First-principles data

## free-standing Hf0.5Zr0.5O2 slab (parent phase: monoclinic P21/c, orientation: (100), cation layers: 6), alternating Hf/Zr layers, coverage of 1 HF per 27 Å² surface cell on each side
r²SCAN on r²SCAN+rVV10 geometries results
remark: not checked against measurements; sensitive to the arrangement of H
magnitude of the difference between its faces' vacuum levels: 0.00 eV